DFT results

r²SCAN predicts that NbNiAuZn [P4mm] has a mean Bader charge on niobium atoms of 0.96 e, a mean Bader charge on nickel atoms of -0.57 e, a mean Bader charge on gold atoms of -0.71 e and a mean Bader charge on zinc atoms of 0.32 e.